First-principles data

GGA-PBEsol gives the (010) facet of monoclinic YWN3 (C2/m, No. 12) (7.1 Å film) an electron affinity of 3.89 eV.
BLYP predicts that the (11-20) facet of rhombohedral KNCO (R3m, No. 160) (6.2 Å film) has an electron affinity of 0.70 eV.
rMS-RPBEl gives the (100) facet of tetragonal KMoPO5Cl (P4/nmm, No. 129) (9.7 Å film) an electron affinity of 4.10 eV.
MS1 gives the (101) facet of tetragonal Sr3Ga2O6 (I4/mmm, No. 139) (3.8 Å film) an electron affinity of 2.90 eV.
r²SCAN predicts that the (11-20) facet of trigonal Cd2ZnSe3 (P3m1, No. 156) (10.5 Å film) has an electron affinity of 4.14 eV.
r²SCAN gives the (100) facet of monoclinic BaSrPtO3 (C2/m, No. 12) (6.5 Å film) an electron affinity of 1.38 eV.
HSE12s predicts that the (10-11) surface of hexagonal diamond Si (P63/mmc) (4.4 Å film, hydrogen-capped) has an electron affinity of 3.09 eV.
GGA-PBEsol predicts that the (001) facet of cubic PdAsS (P213, No. 198) (11.8 Å film) has an electron affinity of 4.96 eV.
BLYP predicts that the (001) facet of orthorhombic Sn4OF6 (P212121, No. 19) (8.0 Å film) has an electron affinity of 1.96 eV.
GGA-PBEsol gives the (100) facet of tetragonal CrSnO4 (I-4m2, No. 119) (7.6 Å film) an electron affinity of 5.24 eV.
GGA-PBEsol gives the (010) facet of monoclinic Cd2SnO4 (C2/m, No. 12) (8.2 Å film) an electron affinity of 5.09 eV.
r2SCAN+D3(BJ) predicts that the (010) facet of monoclinic MgHg2Te3 (Cc, No. 9) (20.6 Å film) has an electron affinity of 4.26 eV.